Simulation summary

When Zn substituting for As in La2Pt3As (Fmmm) (1 in 6) is calculated with DFT-HSE06, the substitution energy is 1.65 eV.
We ran PET-OMat-S (machine-learned potential) on monoclinic Y6PSb5 (C2/m, no. 12) and found that its Debye characteristic temperature from elastic data is 267.9 K.
We ran rev-vdW-DF2 on a sheet of monoclinic In3Ga3Se4Te2 (Cm, no. 8) (layer number N = 1) (remark: doubtful) and found that its electron affinity (EA) is 4.45 eV.
When the (10-10) trigonal Ru2Rh surface (P-3m1, no. 164) (9.3 Å thin film) is calculated with CHGNet 0.3.0 (machine-learned potential), the surface energy per unit area is 1.73 J m-2.
We ran OFR2 on La_Sr in monoclinic SrZnF5 (C2/c, no. 15) (substitution level 1/4) (remark: doubtful: it includes the strain energy of another functional's geometry) and found that its substitution energy is -5.02 eV.
We ran r2SCAN+SOC on v_Mg (q = 0) (site 2 of 2) in hexagonal CaMg6Y (P-6m2, no. 187) (48-atom supercell, referenced to the pure elements) (remark: doubtful: it includes the strain energy of another functional's geometry) and found that its formation energy is 1.08 eV.
We ran DFT-PBEsol on N_i (q = 0) in trigonal Sc3Pt2Ag3 (P31m, no. 157) (simulation box of 24 atoms) and found that its average DOS within approximately ±0.4 eV of the Fermi level is 0.511 states/eV per atom.
When the (110) tetragonal TaMo surface (I4/mmm, no. 139) (8.0 Å thin film) is calculated with DFT-r2SCAN, the average DOS within approximately ±0.2 eV of the Fermi level is 0.970 states/eV per atom.
We ran OFR2 on Sc8Se3S4 (C2/m) and found that its average DOS within approximately ±0.4 eV of the Fermi level is 0.535 states/eV per atom.
We ran DFT-r2SCAN on the (100) surface of Pt2Cu5Ge (Pbam) (10.5 Å film) and found that its workfunction is 4.67 eV.
We ran DFT-r2SCAN on tetragonal MgAg2GeO4 (I-4, no. 82) (remark: doubtful) and found that its hole conductivity effective mass (directional harmonic mean) is 2.677 m₀.
We ran AM05 on the (11-20) rhombohedral Co3Cu surface (R-3m, no. 166) (7.4 Å thin film) and found that its workfunction is 4.09 eV.